When CsAsS₂ (R3̄m) is calculated with DFT (PBEsol), the atomic volume is 25 A^3/atom.

When stannite-type Cu₂ZnGeSe₄ (strained +5.4% in shear between [001] and [100]) is calculated with DFT (r2SCAN), the elastic strain energy is 8.290 meV per atom and the τ is 2.261 GPa.